Calculated properties

AlAs₃BIn in Pm, monoclinic, Pm order with 67% unlike pairs by GAM (remark: doubtful: it includes the strain energy of another functional's geometry) => ΔE relative to the P3m1 ordered structure (33% unlike pairs) -26.79 meV per atom
BiGeLiSe₃ in P3m1, trigonal, P3m1 order with 50% unlike pairs by DFT-HSE06 => ΔE relative to the P3m1 ordered structure (33% unlike pairs) -0.976 meV per atom
S₂Se₂Te₂Zr₃ in P3̄m1, trigonal, P-3m1 order with 17% unlike pairs by DFT (LDA) (remark: doubtful: it includes the strain energy of another functional's geometry) => ΔE relative to the P3m1 ordered structure (33% unlike pairs) 1.889 meV per atom
AsGa₃PSb in P3m1, trigonal, P3m1 order with 25% unlike pairs by DFT-PBEsol => ΔE relative to the P3m1 ordered structure (33% unlike pairs) -0.349 meV per atom